DFT results

* amorphous InGaZnO4 with one O atom replaced by N, O site, d(Ga–O) = 1.83, 1.85 Å and d(Zn–O) = 1.96 Å in the defect-free cell: DD-PBE0 (remark: a learned potential made the glass; not checked against measurements, and a related check on crystals missed; one site in one model) (1-/1+) CTL below the CBM 1.36 eV, (1-/1+) CTL above the VBM 2.16 eV